Simulation summary

DFT (PBEsol) gives CsBC$_{7}$(0001) (P6$_{3}$/mmc) (remark: may be polar) a surface energy of 0.48 J/m².
r2SCAN meta-GGA predicts that an O$_\text{i}$ center in Zr$_{3}$Ga (Pm-3n) has a binding energy of one added O atom of 4.63 eV, a volume that one added O atom takes up of 12.6 Å³ and a change of the cell's net moment with one O atom added of -1.65 μB.
r2SCAN meta-GGA predicts that LiMgAlSi$_{3}$As$_{6}$ (P2$_{1}$) has a density of 3.68 g/cm³ and a cohesive energy of 3.55 eV/atom.
r2SCAN's harmonic phonons, and in part a learned potential's expansion of a structure that it relaxed and DFT didn't predicts that antifluorite beryllium carbide has a zero-point shift of the gap, with r2SCAN's phonons of -229 meV, a shift of the gap at 300 K from the static crystal's, with r2SCAN's phonons of -240 meV and a change of the gap with temperature near 300 K, with r2SCAN's phonons of -0.113 meV/K.
r2SCAN meta-GGA predicts that the (100) surface of sodium tungstate (Na$_{2}$WO$_{4}$) (Fd-3m) (remark: may be polar) has a surface energy of 1.40 J/m².
r2SCAN+U gives NiTi$_{11}$O$_{24}$ (C2/m) a shear modulus of 117 GPa and a Young's modulus of 299 GPa.
r2SCAN+rVV10 predicts that the (001) surface of Ta4V2Re4O29 (C2) has a semilocal ionisation energy of 9.36 eV and a semilocal electron affinity of 7.42 eV.
r2SCAN+rVV10 gives Zr2PTe2 (R-3m) a bulk modulus of 45 GPa.
r2SCAN meta-GGA predicts that holmium titanate pyrochlore (spin polarization neglected) (remark: 4f levels left out) has a computed least direct gap of 3.29 eV.
r2SCAN meta-GGA gives Zr$_{10}$ON$_{10}$ (P1) (remark: with most of the surface rearranged) an elongation of the equilibrium shape of 1, a flatness of the equilibrium shape of 2.31, a share of the equilibrium shape on its main form of face of 54 %, a mean surface energy of the equilibrium shape of 1.36 J/m² and a formation energy of a 5 nm particle of -1.861 eV per atom.
r2SCAN meta-GGA gives GaIr$_{2}$O$_{6}$(100) (P4$_{2}$/mnm) a work function of 6.61 eV.
r2SCAN+U predicts that a neutral O vacancy in CaCoSi2O6 (C2/c) has a change of the net moment by a vacancy of 0.00 μB.